La3RuIn (P-1) by r²SCAN => average La Bader charge 0.94 e, average Ru Bader charge -1.48 e, average In Bader charge -1.33 e